Calculated properties

When GeSiO$_{4}$ (space group P$\bar{4}$2$_{1}$m, tetragonal) ((100) plane strained biaxially by +1.6%) is calculated with rigid-ion Morse (force field), the volume is 9.0 Å³/atom. We ran r²SCAN on Ti$_{5}$C$_{4}$N (space group Immm, orthorhombic) (+2.25% equibiaxial strain in (010), other strain components zero) and found that its mean distance to the nearest neighbour is 2.153 Å, its shortest distance from N to its first shell of neighbours is 2.153 Å and its longest distance from N to its first shell of neighbours is 2.223 Å. We ran r²SCAN+rVV10 on AlSCl (space group R3m, rhombohedral) (+1.6% strain applied along the [11$\bar{2}$0] axis) and found that its energy relative to the unstrained cell is 1.460 meV/atom and its uniaxial stress, positive in tension is 1.317 GPa. We ran WC on TiGeSe (space group P4/nmm) and found that its calculated band gap is 0.00 eV. When CrV$_{2}$CN$_{2}$ (space group Fmmm, orthorhombic) is calculated with r²SCAN (remark: doubtful), the magnetic moment is 0.00 μB/atom. When Cu$_{4}$Zr$_{2}$Te$_{5}$S (space group Cm, monoclinic) ((001) plane strained biaxially by +1.5%) is calculated with HSE06, the calculated smallest direct gap is 1.023 eV, the energy relative to the unstrained cell is 2.772 meV/atom and the mean in-plane stress, positive in tension is 1.380 GPa. When MoPSb (space group Cmc21) (-1.6% biaxial strain in the (100) plane) is calculated with r²SCAN, the volume is 17.6 Å³/atom. When TiV$_{2}$Mn (space group Fm$\bar{3}$m, cubic) (in the TiV$_{2}$Mo lattice) is calculated with r²SCAN (remark: doubtful), the density of states within about 0.2 eV of the Fermi level is 0.629 states/eV per atom, the mean Fermi velocity is 1.693 10⁵ m/s, the spin polarisation near the Fermi level is -79.34 %, the shear modulus (Hill average) is 95.04 GPa, the Young's modulus (Hill average) is 221.3 GPa and the elastic constant C11 is 237.9 GPa.